Simulation summary

ilmenite ZnSnO3 by r²SCAN → constant-volume specific heat (Cv, 298 K) 0.417 J/(g K)
LaCu3Fe4O12 (space group Im-3, #204) by r2SCAN+U → constant-volume specific heat (Cv, 298 K) 0.514 J/(g K)
Ca3AlN3 (space group Cmce, #64) by r²SCAN → constant-volume specific heat (Cv, 298 K) 0.729 J/(g K)
Cs2Mn3Te4 (space group Ibam, #72) by r2SCAN+rVV10 → constant-volume specific heat (Cv, 298 K) 0.232 J/(g K)
EuHCl (space group P4/nmm, #129) by r²SCAN → constant-volume specific heat (Cv, 298 K) 0.291 J/(g K)
PbAl2O4 (space group Ama2, #40) by r²SCAN → constant-volume specific heat (Cv, 298 K) 0.379 J/(g K)
ordered Sr0.25Ca0.75Se (space group Cmmm, #65) by r2SCAN+rVV10 → constant-volume specific heat (Cv, 298 K) 0.364 J/(g K)
K2ReI6 (space group P21/c, #14) by r2SCAN+rVV10 → constant-volume specific heat (Cv, 298 K) 0.215 J/(g K)
GaAlN2 (space group I-42d) by r²SCAN → constant-volume specific heat (Cv, 298 K) 0.518 J/(g K)
FeS2O6 (space group P-1, #2) by r2SCAN+U → constant-volume specific heat (Cv, 298 K) 0.695 J/(g K)
CrOCl (space group Pmmn, #59) by r2SCAN+U+rVV10 → constant-volume specific heat (Cv, 298 K) 0.570 J/(g K)
bodieite (Bi2(SO4)(TeO3)2) by r²SCAN → constant-volume specific heat (Cv, 298 K) 0.323 J/(g K)
LiRuF6 (space group R-3) by r²SCAN → constant-volume specific heat (Cv, 298 K) 0.719 J/(g K)
CaY2O4 (space group Fd-3m, #227) by r²SCAN → constant-volume specific heat (Cv, 298 K) 0.507 J/(g K)
hexagonal YGaO3 (space group P63cm) by r²SCAN → constant-volume specific heat (Cv, 298 K) 0.469 J/(g K)
tetragonal LaNbO4 by r²SCAN → constant-volume specific heat (Cv, 298 K) 0.395 J/(g K)
BiAlBr6 (space group P-1) by r2SCAN+rVV10 → constant-volume specific heat (Cv, 298 K) 0.265 J/(g K)
Gd3NiAlS7 (space group P63, #173) by r²SCAN → constant-volume specific heat (Cv, 298 K) 0.347 J/(g K)
LuRhO3 (space group Pnma) by r²SCAN → constant-volume specific heat (Cv, 298 K) 0.295 J/(g K)
chalcopyrite CuGaSe2 (space group I-42d) by r²SCAN → constant-volume specific heat (Cv, 298 K) 0.324 J/(g K)
BeAl2O4 (space group Pnma, #62) by r²SCAN → constant-volume specific heat (Cv, 298 K) 0.815 J/(g K)
Ba2AuScO4 (space group P4/mmm) by r²SCAN → constant-volume specific heat (Cv, 298 K) 0.294 J/(g K)
ordered MgSe0.5S0.5 (space group P-4m2, #115) by r²SCAN → constant-volume specific heat (Cv, 298 K) 0.561 J/(g K)
Sr3AgF7 (space group Cmcm) by r²SCAN → constant-volume specific heat (Cv, 298 K) 0.498 J/(g K)